Calculated properties

Calculations on a sheet of SnSeS (space group P1, No. 1) (layer count 1) with PET-OMAD-S+D3(BJ) (machine-learned potential) yield a formation enthalpy of -0.34 eV atom⁻¹.

With PBEsol, we obtain for Na4SeS5 (space group Cm, No. 8) (remark: doubtful) an electron band mass of 0.48 m₀.